Ca4S3OCl4 (C2)
functional: optB88-vdW
remark: doubtful: it includes the strain energy of another functional's geometry
ΔE_mix vs. C2/m CaOCl and C2/m CaSCl: 4.747 meV/atom